Calculated properties

Task: estimate the r2SCAN result for Pt₂CuSn in I4/mmm, tetragonal.
Answer: E_form -0.36 eV atom⁻¹

Q: What does r2SCAN give for RhZr₇O₁₆ in P1, triclinic?
A: The shear elastic modulus is 81 GPa and the Young's modulus is 204 GPa.

Q: What does r2SCAN give for Fe₂Co₂Al in I4/mmm, tetragonal (remark: the magnetic order is undecided)?
A: The maximum local moment m_max is 2.94 Bohr magnetons, the Js is 1.57 T, the spin polarization ratio at the Fermi energy (absolute value) is 1 % and the energy of the lowest non-ferromagnetic order relative to the ferromagnetic state is 1 meV per magnetic atom.

Q: What does r2SCAN give for La₈Ge₅Se in I4̄, tetragonal?
A: The shear elastic modulus is 27 GPa and the Young's modulus is 69 GPa.

Task: estimate the r²SCAN+rVV10 result for the (010) LaGaTe₂ surface in Cmcm, orthorhombic.
Answer: work function φ 4.33 eV

Task: estimate the PBEsol result for the (113) Sc₄CoGe₈ surface in Pmm2, orthorhombic (no spin).
Answer: surface formation energy 1.14 J m-2

Task: estimate the r2SCAN result for a dilute Cu solute in Ta3AlC in Cmcm.
Answer: copper heat of solution 0.31 eV, enthalpy of solution of Cu at saturation 1.10 eV, Cu-induced volume change per dopant atom -3.0 Å3 and solution enthalpy difference (at saturation minus from the element) 0.79 eV

Task: estimate the r2SCAN result for In2Te2S3 in Cm (no spin).
Answer: ρ 4.74 g/cm³ and cohesive energy 3.04 eV atom⁻¹